DFT results

Task: estimate the r2SCAN result for Ba2 Mn1 Pt3 Sn4 in P$\bar{4}$m2, no. 115.
Answer: lattice constant a 4.726 Å and lattice constant c 11.00 Å

Task: estimate the WC result for Pd2Au3In8 in Cmmm.
Answer: density of states within about 0.4 eV of the Fermi level 0.363 states/eV per atom

Task: estimate the PBEsol result for neutral antisite Hf on the Zn sublattice in Hf4 N2 Zn1 in P2$_{1}$/m, no. 11 (vs. pure elements, 28 atoms/cell).
Answer: formation energy 2.98 eV

Q: What does r2SCAN give for a substitutional Ni impurity at the Ge site in Fe3 Ge1 in Fm$\bar{3}$m, no. 225 (1 out of 8)?
A: The substitution energy is 0.09 eV.

Q: What does r2SCAN+SOC give for a (100)-oriented Pt1 Sn1 Te1 surface in Pca2$_{1}$, no. 29 (6.5 Å thick layer) (remark: doubtful: it includes the strain energy of another functional's geometry)?
A: The surface energy is 0.74 J/m².

Task: estimate the PBEsol result for a (10$\bar{1}$0)-oriented Ga1 Zr2 surface in P6$_{3}$/mmc, no. 194 (4.2 Å thick layer).
Answer: calculated band gap 0.00 eV
In the lab, bulk Ga1 Zr2 (C16, I4/mcm) shows a band gap of 0 eV (a metal, no gap).

Q: What does MACE-MPA-0 (machine-learned potential) give for a (11$\bar{2}$0)-oriented Hf1 S6 Zr2 surface in P$\bar{3}$m1, no. 164 (9.4 Å thick layer)?
A: The surface energy is 0.12 J/m².

Task: estimate the PBEsol result for a (001)-oriented Ag4 Au4 Pt1 surface in I4/mmm, no. 139 (6.2 Å thick layer).
Answer: work function 4.99 eV

Task: estimate the r2SCAN result for KN3 in R-3m.
Answer: hole mass (harmonic mean over directions) 2.340 m_e

Q: What does rev-vdW-DF2 give for a neutral Pd vacancy (site 3 of 4) in Pd9Cu2Bi in P4/mmm (24-atom cell)?
A: The density of states within about 0.4 eV of the Fermi level is 0.863 states/eV per atom.

Q: What does PBEsol give for Ni substituting for Cr in CrGa2AlO6 in R3 (1 in 4)?
A: The calculated widest gap near the Fermi level is 1.387 eV and the calculated gap between filled and empty levels is 0.000 eV.

Task: estimate the r2SCAN result for a substitutional Co impurity at the Pt site in Ir2 Pt1 in Cmcm, no. 63 (1 out of 12).
Answer: density of states within about 0.4 eV of the Fermi level 1.079 states/eV per atom, spin polarisation near the Fermi level 2.01 % and largest spin moment on one atom 2.142 μB

Q: What does r2SCAN give for neutral antisite Mg on the Ga sublattice in ordered Mg$_{0.75}$Zn$_{0.25}$Ga in P$\bar{1}$, no. 2 (calculated in a cell of 32 atoms)?
A: The density of states within about 0.4 eV of the Fermi level is 0.322 states/eV per atom.

Task: estimate the PBEsol result for a (0001)-oriented In3 Rh2 surface in P$\bar{3}$m1, no. 164 (5.5 Å thick layer).
Answer: density of states within about 0.2 eV of the Fermi level 0.493 states/eV per atom

Q: What does LDA give for Hg substituting for In in a sheet of InSbSe3 (1 in 4) (remark: doubtful)?
A: The work function is 5.59 eV.

Q: What does PET-OMAD-S (machine-learned potential) give for Ag3 Au1 Ca2 S8 Si2 in P2, no. 3?
A: The highest zone-centre vibration of the computed cell is 531.0 cm⁻¹.

Q: What does r2SCAN+rVV10 give for Ge1 Pd1 Te1 in P2$_{1}$3, no. 198?
A: The density of states within about 0.4 eV of the Fermi level is 0.293 states/eV per atom.

Q: What does PBEsol give for a (110)-oriented In1 Li2 Mg1 surface in Fm$\bar{3}$m, no. 225 (7.0 Å thick layer)?
A: The calculated band gap is 0.00 eV.

Task: estimate the r2SCAN+D3(BJ)+SOC result for a substitutional Se impurity at the C site in alpha-WC (1 out of 18) (remark: doubtful: it includes the strain energy of another functional's geometry).
Answer: substitution energy 3.47 eV

Task: estimate the HSE06 result for a neutral H monovacancy (2-fold site) in Cu2 F2 H3 K1 O8 P2 in C2/m, no. 12 (calculated in a cell of 36 atoms) (remark: doubtful: the k-mesh, or the interpolation on it, may be too coarse).
Answer: calculated gap between filled and empty levels 0.145 eV

Q: What does r2SCAN give for a substitutional Zn impurity at the Al site in Al1 Pd9 Ti2 in P4/mmm, no. 123 (1 out of 4)?
A: The density of states within about 0.4 eV of the Fermi level is 0.464 states/eV per atom.

Task: estimate the DD-r2SCANH result for I substituting for Se in Cs2AgNbSe4 in C2/c (1 in 16).
Answer: calculated gap between filled and empty levels 2.176 eV, net spin moment of the cell 1 μB and largest spin moment on one atom 0.752 μB

Q: What does HISS give for a neutral Ti vacancy (12-fold site) in HfTi3Cu2 in P4mm (24-atom cell)?
A: The density of states within about 0.4 eV of the Fermi level is 0.604 states/eV per atom.

Task: estimate the PBEsol result for a neutral In monovacancy (next to 4 P) in ordered In$_{0.4}$Al$_{0.6}$P$_{0.4}$Sb$_{0.6}$ in Cm, no. 8 (vs. pure elements, 30 atoms/cell) (remark: doubtful).
Answer: formation energy 3.57 eV

Task: estimate the r2SCAN result for a (110)-oriented Al1 Ir3 V2 surface in P4/mmm, no. 123 (3.9 Å thick layer).
Answer: mean distance to the nearest neighbour 2.466 Å, distance between the film's outermost nuclei 2.336 Å and shortest distance between two atoms 2.417 Å

Q: What does HSE06+D3(BJ) give for CaOBr in C2/m?
A: The calculated widest gap near the Fermi level is 4.599 eV and the calculated gap between filled and empty levels is 4.599 eV.

Task: estimate the PBEsol result for LuVO$_{3}$ perovskite.
Answer: density of states within about 0.4 eV of the Fermi level 0.475 states/eV per atom, spin polarisation near the Fermi level 98.42 % and largest spin moment on one atom 1.548 μB
In experiments on it, the ordered moment is 1.18 μB (distorted perovskite, for V, 4.2 K, neutron diffraction).

Task: estimate the HSE06 result for the (100) surface of SrZnOTe in Cmc21 (4.2 Å film).
Answer: electron affinity 2.40 eV

Task: estimate the OFR2 result for Al2 Ni1 Ti1 in P3m1, no. 156.
Answer: density of states within about 0.4 eV of the Fermi level 0.666 states/eV per atom

Q: What does r2SCAN+D3(BJ) give for a two-dimensional structure of I6 In1 Lu1 in C2, no. 5 (thickness of 2 layers) (remark: doubtful)?
A: The hole mass (harmonic mean over directions) is 0.666 m_e.

Task: estimate the HSEsol result for a (100)-oriented Ag2 La4 O1 surface in I4/mmm, no. 139 (12.4 Å thick layer).
Answer: work function 2.56 eV

Task: estimate the r2SCAN+D3(BJ) result for ordered ScOCl$_{0.5}$Br$_{0.5}$ in Pmm2, no. 25.
Answer: calculated band gap 3.81 eV